Pca2_1 ZrO2:Si with 3.12% Si on the cation sublattice and 3.12% uncompensated O vacancies on the O sublattice, zero stress, one Zr31SiO62 special quasirandom structure (SQS)
functional: HSE06 on r2SCAN+rVV10 geometries
remark: not checked against measurements
computed electronic band gap (counting any defect levels): 1.9 eV